We ran hybrid DFT (HSE06) on magnesite (MgCO$_{3}$) (space group R$\bar{3}$c, #167) (under 5 GPa pressure) and found that its computed bandgap energy is 7.1 eV. We ran hybrid DFT (HSE06) on MgTiN$_{2}$ (space group R$\bar{3}$m, #166) and found that its computed bandgap energy is 1.3 eV. When SrMg2Ti2O7 (space group Imm2) (at 12 GPa) is calculated with evGW0@PBEsol, the computed bandgap energy is 4.4 eV. We ran DFT (LDA) on HfMoB$_{4}$ (space group P6/mmm, #191) and found that its computed bandgap energy is 0.0 eV. We ran DFT (PBEsol) on Zr$_{2}$NbC (space group P$\bar{6}$m2, #187) and found that its computed bandgap energy is 0.0 eV. We ran DFT (r2SCAN) on MgRhPdZn (space group F$\bar{4}$3m, #216) and found that its computed bandgap energy is 0.0 eV. We ran hybrid DFT (HSE06) on MgCo$_{3}$Al$_{2}$ (space group P4/mmm, #123) and found that its computed bandgap energy is 0.0 eV. We ran HISS on TaFeRh$_{2}$ (space group P4/mmm, #123) (remark: doubtful: it relaxed to a cell whose proportions differ from the given one's by over 8%) and found that its computed bandgap energy is 0.0 eV. We ran hybrid DFT (HSE06) on ZnCd$_{3}$SSe$_{2}$Te (space group Cm, #8) and found that its computed bandgap energy is 1.3 eV. When orthorhombic ordered In0.2Ga0.2Al0.6P (space group Imm2, orthorhombic) ((001) in-plane biaxial strain of +0.5%) is calculated with DFT (r2SCAN), the computed bandgap energy is 1.9 eV. We ran DFT (PBEsol) on In$_{6}$P$_{2}$As$_{3}$Sb (space group Pmm2, #25) and found that its computed bandgap energy is 0.0 eV. We ran WC on InAl$_{4}$As$_{3}$Bi$_{2}$ (space group Imm2, #44) (remark: doubtful: the gap is so narrow that the bands may be crossed or inverted) and found that its computed bandgap energy is 0.1 eV. When Al$_{6}$P$_{5}$As (space group C222, #21) (under 3 GPa pressure) is calculated with DD-RSH-CAM, the computed bandgap energy is 2.2 eV. We ran MS2 on Si$_{3}$Se$_{4}$ (space group Pbam, #55) (uniaxial [010] strain of +1.6%, laterally clamped) and found that its computed bandgap energy is 0.0 eV. We ran PBEsol+DMFT on Fe$_{2}$Mn$_{2}$Al (space group R$\bar{3}$m, #166) and found that its computed bandgap energy is 0.0 eV. We ran HSE12 on stannite Cu$_{2}$HgSiTe$_{4}$ (space group I$\bar{4}$2m, #121) and found that its computed bandgap energy is 1.2 eV.